Calculated properties

CdMg₃Te₄ (P-43m), B_Te, ordered phase of the alloy | r2SCAN+rVV10 (remark: the spin is unsure) | local moment on the B atom (charge +4, in its PAW sphere): 0.34 μB | local moment on the B atom (charge +2, in its PAW sphere): 0.30 μB | local moment on the B atom (charge 0, in its PAW sphere): 0.80 μB | local moment on the B atom (charge -1, in its PAW sphere): 0.54 μB | local moment on the B atom (charge -2, in its PAW sphere): 0.28 μB